Simulation summary

With DFT-r2SCAN, we obtain for Y7Ga16Sb(111) surface [Amm2, #38] a surface formation energy of 0.95 J/m2.
With DFT-r2SCAN, we obtain for ScZrFe4(110) surface [F-43m, #216] a surface formation energy of 2.38 J/m2.
Calculations on the (20-21) surface of HfGa2Al [P-3m1] with DFT-r2SCAN yield a surface formation energy of 0.75 J/m2.
With DFT-r2SCAN, we obtain for the (211) surface of ScMgPt2 [Fm-3m] a surface formation energy of 1.46 J/m2.
Calculations on Bi4Se(0001) surface [R-3m, #166] with r2SCAN+D4 yield a surface formation energy of 0.19 J/m2.
Calculations on GaTaO4(100) surface [I41md, #109] with DFT-r2SCAN yield a surface formation energy of 0.95 J/m2.
Calculations on the (001) surface of ZnPtSe2 [P42/mmc] with r2SCAN+rVV10 (remark: may be polar) yield a surface formation energy of 1.72 J/m2.
With DFT-r2SCAN, we obtain for Ga3O3N(01-12) surface [R-3m, #166] (remark: may be polar) a surface formation energy of 1.79 J/m2.
With r2SCAN+rVV10, we obtain for the (011) surface of Ge2SiSe4Br4 [P2221] a surface formation energy of 0.11 J/m2.
With DFT-r2SCAN, we obtain for Ca6GeO8(100) surface [Fm-3m, #225] a surface formation energy of 0.68 J/m2.
With DFT-r2SCAN, we obtain for the (01-15) surface of Zr2Be2C3 [R-3m] a surface formation energy of 1.53 J/m2.
Calculations on Na3Mg4CdOF11(010) surface [Pm, #6] with r2SCAN+rVV10 yield a surface formation energy of 0.76 J/m2.
With DFT-r2SCAN, we obtain for the (10-11) surface of Ga2(CN2)3 [R-3c] a surface formation energy of 0.46 J/m2.
With DFT-r2SCAN, we obtain for Sc3TeS(101) surface [P21/m, #11] a surface formation energy of 0.86 J/m2.
Calculations on SrCaLaTaO6(102) surface [P21, #4] with DFT-r2SCAN yield a surface formation energy of 1.28 J/m2.
Calculations on the (001) surface of TaInSi [P4/nmm] with DFT-r2SCAN yield a surface formation energy of 0.57 J/m2.